{"compound": "V2Pt9Ag", "space_group": "P4/mmm, no. 123", "system": "neutral missing Pt atom (site 3 of 4), 24-atom host supercell, chemical potentials taken from the elemental phases", "method": "DFT-r2SCAN", "energy of formation [eV]": 1.77}
{"compound": "NiAl3 (nickel trialuminide)", "space_group": "Pmmm, no. 47", "system": "neutral Ni antisite on the Al site (next to 10 Al and 2 Ni), nickel-rich, 32 atoms/cell", "method": "DFT-PBEsol", "remark": "doubtful", "energy of formation [eV]": -1.53}
{"compound": "InTaOBr4", "space_group": "P1, no. 1", "system": "neutral H at an interstitial site, 28-atom host supercell, chemical potentials taken from the elemental phases", "method": "r²SCAN+rVV10", "energy of formation [eV]": 0.88}
{"compound": "NbReS2Te2", "space_group": "Imm2, no. 44", "system": "neutral missing S atom (next to 2 Nb and 1 Re), 36-atom host supercell, chemical potentials taken from the elemental phases", "method": "r²SCAN+SOC", "remark": "doubtful: it includes the strain energy of another functional's geometry", "energy of formation [eV]": 3.61}
{"compound": "NbIr8", "space_group": "I4/mmm", "system": "neutral Ir vacancy (next to 11 Ir and 1 Nb), 27-atom cell, Nb-rich", "method": "DFT-r2SCAN", "energy of formation [eV]": 2.29}
{"compound": "Ga5Al3P5As3", "space_group": "P1", "system": "neutral Al-on-Ga antisite (site 4 of 5), 32-atom cell, from the pure elements", "method": "DFT-HSE06", "energy of formation [eV]": -0.10}
{"compound": "Hf2TiNi4Ge4", "space_group": "Immm, no. 71", "system": "neutral missing Hf atom, 33-atom host supercell, chemical potentials taken from the elemental phases", "method": "DFT-PBEsol", "energy of formation [eV]": 3.80}
{"compound": "Hf5S2Se6Te2", "space_group": "P3m1", "system": "neutral Te vacancy (site 2 of 2), 45-atom cell, from the pure elements", "method": "HSE06+D3(BJ)", "remark": "doubtful: it includes the strain energy of another functional's geometry", "energy of formation [eV]": 3.49}
{"compound": "Ba4CaSn3O12", "space_group": "Im-3m, no. 229", "system": "neutral missing O atom (next to 2 Sn), 40-atom host supercell, chemical potentials taken from the elemental phases", "method": "DFT-r2SCAN", "energy of formation [eV]": -0.42}
{"compound": "Sr2RuFeO6", "space_group": "C2/m, no. 12", "system": "neutral missing Sr atom, 40-atom host supercell, chemical potentials taken from the elemental phases", "method": "r²SCAN+rVV10", "remark": "doubtful: it includes the strain energy of another functional's geometry", "energy of formation [eV]": 8.92}
{"compound": "La2Rh4ZnGa3", "space_group": "P-4m2, no. 115", "system": "neutral missing Ga atom (5-fold site), 30-atom host supercell, chemical potentials taken from the elemental phases", "method": "DFT-r2SCAN", "energy of formation [eV]": 2.53}
{"compound": "CrCuAl", "space_group": "P4/nmm, no. 129", "system": "neutral Al antisite on the Cu site, 24-atom host supercell, chemical potentials taken from the elemental phases", "method": "PET-OMat-S (machine-learned potential)", "energy of formation [eV]": 0.25}
{"compound": "Sr2Mg4InGa3", "space_group": "P-4m2, no. 115", "system": "neutral In antisite on the Ga site (4-fold site), 30-atom host supercell, chemical potentials taken from the elemental phases", "method": "r²SCAN-L", "remark": "doubtful: it includes the strain energy of another functional's geometry", "energy of formation [eV]": -0.14}
{"compound": "Zr2TiS4Se2", "space_group": "Cm, no. 8", "system": "neutral missing S atom (site 4 of 4), 36-atom host supercell, chemical potentials taken from the elemental phases", "method": "SevenNet-l3i5 (machine-learned potential)", "remark": "doubtful: it includes the strain energy of another functional's geometry", "energy of formation [eV]": 2.31}
{"compound": "Pt2Pd4GeSi2", "space_group": "P1, no. 1", "system": "neutral Ge antisite on the Si site (site 2 of 2), 27-atom host supercell, chemical potentials taken from the elemental phases", "method": "DFT-HSE06", "remark": "doubtful: it includes the strain energy of another functional's geometry", "energy of formation [eV]": 0.71}
{"compound": "La2RuZn3", "space_group": "R-3m, no. 166", "system": "neutral missing La atom, 24-atom host supercell, chemical potentials taken from the elemental phases", "method": "DFT-HSE06", "remark": "doubtful: it includes the strain energy of another functional's geometry", "energy of formation [eV]": 0.74}
{"compound": "Hf3ZrS5Se3", "space_group": "P3m1, no. 156", "system": "neutral missing S atom (site 5 of 5), 36-atom host supercell, chemical potentials taken from the elemental phases", "method": "r²SCAN+D3(BJ)-ATM", "remark": "doubtful: it includes the strain energy of another functional's geometry", "energy of formation [eV]": 4.45}
{"compound": "cubic double perovskite Ba2LuBiO6", "system": "neutral missing O atom, 30-atom host supercell, chemical potentials taken from the elemental phases", "method": "DFT-HSE06", "remark": "doubtful: it includes the strain energy of another functional's geometry", "energy of formation [eV]": 2.36}
{"compound": "MgPt6Al", "space_group": "P4/mmm, no. 123", "system": "neutral Pt antisite on the Al site, 32-atom host supercell, chemical potentials taken from the elemental phases", "method": "DFT-PBEsol", "energy of formation [eV]": 3.26}
{"compound": "Sr2Cu3Se2O2", "space_group": "I4/mmm, no. 139", "system": "neutral missing Sr atom, 36-atom host supercell, chemical potentials taken from the elemental phases", "method": "DFT-PBEsol", "remark": "doubtful: a missing or small moment may come from starting with too little spin, or none", "energy of formation [eV]": 5.20}
{"compound": "Pt5SSe9", "space_group": "P3m1, no. 156", "system": "neutral missing Se atom (site 9 of 9), 60-atom host supercell, chemical potentials taken from the elemental phases", "method": "GAM", "remark": "doubtful: it includes the strain energy of another functional's geometry", "energy of formation [eV]": 0.63}
{"compound": "GaAl3Sb4", "space_group": "Pm, no. 6", "system": "neutral missing Ga atom, 32-atom host supercell, chemical potentials taken from the elemental phases", "method": "BLYP", "remark": "doubtful: it includes the strain energy of another functional's geometry", "energy of formation [eV]": 1.92}
{"compound": "CrCuAl2", "space_group": "P4/mmm, no. 123", "system": "neutral Cu antisite on the Al site, 32-atom host supercell, chemical potentials taken from the elemental phases", "method": "r²SCAN+rVV10", "energy of formation [eV]": 0.72}
{"compound": "Sr3ScIn12", "space_group": "P4/mmm", "system": "neutral In vacancy (site 5 of 5), 32-atom cell, from the pure elements", "method": "DFT-r2SCAN", "energy of formation [eV]": 0.82}